| Formula | Case | Theory | Remark | Shortest distance from the molecule's Cl to the surface's Ni [Å] | Shortest distance from the molecule's Cl to the surface's Si [Å] | Shortest distance from the molecule's Mo to the surface's Si [Å] | Height of the precursor's Mo relative to the undisturbed layer's topmost non-H atom [Å] | net QTAIM (Bader) charge of the adsorbed species [e] |
|---|---|---|---|---|---|---|---|---|
| pristine NiSi(010) in the Pnma setting, where b is the smallest lattice parameter | MoCl5 adsorbed on a full inhibitor layer of (dimethylamino)trimethylsilane (bound by SiMe3(NMe2) → SiC5H14N* + ½ H2; 0.9 per nm²), in-plane cell area 1.13 nm² | r2SCAN+rVV10 | the slab has a lower form | 2.33 | 2.27 | 2.43 | -2.3 | -1.60 |